Calculated properties

Q: What does BEEF-vdW give for AgAu3Cu2Ga4 (Amm2) (remark: doubtful: it includes the strain energy of another functional's geometry)?
A: The ΔEf is -0.03 eV per atom.

Q: What does HSE06 give for cubic Ta6InSn (Pm-3, No. 200) (remark: doubtful: it includes the strain energy of another functional's geometry)?
A: The ΔEf is -0.02 eV per atom.

When Pt3Si (phase not stated) is measured, the formation enthalpy is -0.546 eV/atom (298 K).
Q: What does PBEsol give for orthorhombic Pt3Si?
A: The ΔEf is -0.54 eV per atom.

Q: What does PBEsol give for monoclinic Hf2Se3 (C2/c, No. 15)?
A: The ΔEf is -1.25 eV per atom.

Q: What does r²SCAN give for tetragonal Zr7TiCo2Ag6 (I4mm, No. 107) (remark: doubtful)?
A: The ΔEf is -0.07 eV per atom.

Q: What does PET-MAD-S 1.6 (machine-learned potential) give for monoclinic Mg2Cd2HgSSe4 (Pm, No. 6)?
A: The ΔEf is -0.96 eV per atom.

Task: estimate the PBEsol result for Pb3Sn2S2Se3 (R3m).
Answer: ΔEf -0.51 eV per atom

Task: estimate the HSE06 result for InAl3N2P2 (P3m1) (remark: doubtful: it includes the strain energy of another functional's geometry).
Answer: ΔEf -0.44 eV per atom